Simulation summary

Q: What does rev-vdW-DF2 give for Mo_Si in TiSi(210) (top surface layer, Si/Ti-terminated) (cell axes ordered b < c < a)?
A: The Mo height above the topmost atoms of the clean surface is 0.29 Å, the off-site displacement of Mo is 0.29 Å, the distance between Mo and the closest Ti atom is 2.43 Å, the distance between Mo and the closest Si atom is 2.53 Å, the Mo Bader charge is -0.88 e and the largest shift in a host atom's position is 0.19 Å.